r2SCAN+D3(BJ) gives BeCl3Cs (#12) an effective mass of electrons of 0.43 m_e. r2SCAN meta-GGA gives a neutral missing Mg atom (v_Mg) (site 1 of 2) in Mg3Pb4S7 (#166) (42-atom supercell, referenced to the pure elements) a defect formation energy of 4.18 eV. vdW-DF-C09 gives a neutral Cu-on-Zr antisite (Cu_Zr) (20-fold site) in Cu3Zr (#12) (in the zirconium-rich limit, using a cell of 36 atoms) (remark: doubtful: it includes the strain energy of another functional's geometry) a defect formation energy of 2.09 eV. rVV10 predicts that AsGe3P2 (#12) has a cell volume per atom of 23.0 Å3/atom. r2SCAN meta-GGA gives Pb incorporated on the Al sublattice (Pb_Al) in Al4HfTi (#216) (sublattice concentration 1/32) a DOS near EF (about ±0.4 eV) of 0.424 states/eV per atom. HSE06 hybrid DFT gives RhPtPd6 (P4/mmm) a DOS near EF (about ±0.4 eV) of 1.137 states/eV per atom. r2SCAN meta-GGA gives a (11-20) film of ZrAuGa (about 9 Å thick) a workfunction of 4.57 eV. WC gives La2AgSi2 (C2/m) a DOS near EF (about ±0.4 eV) of 0.668 states/eV per atom.